DFT results

At the PET-OMat-S (machine-learned potential) level, hexagonal LaCl3 in P6_3/m (biaxially strained by -1.5% in the (0001) plane) shows a κ_l,avg (300 K) of 1.925 W/mK, a lattice thermal conductivity κ_⊥ (normal to c) at 300 K of 1.617 W/mK, a κ_L along the c axis at 300 K of 2.540 W/mK and an orientation-averaged phonon thermal conductivity at 300 K for isotopically pure material of 1.938 W/mK.
According to DFT-PBEsol, wulfenite (PbMoO4) has a Debye temperature from elastic constants of 267.9 K. In experiments on it, the Debye temperature is 190 K (from elastic constants).